Simulation summary

a free-standing (100) film of 6 cation layers cut from polar orthorhombic (Pca21) ZrO2, polar axis c, 1×2 cell, bare, doped with 1 La for Zr and 1 F for O per 51 Å² cell, dopants in the outermost cation layer
functional: r²SCAN+rVV10
remark: not checked against measurements; the doped film is only metastable
average effective coordination number of La: 3.9
mean distance from La to its bonded neighbours: 2.304 angstrom
⟨q_Bader⟩ of La: 2.19 e
mean cation coordination number of F: 2
mean distance from F to its bonded neighbours: 2.290 angstrom
⟨q_Bader⟩ of F: -0.80 e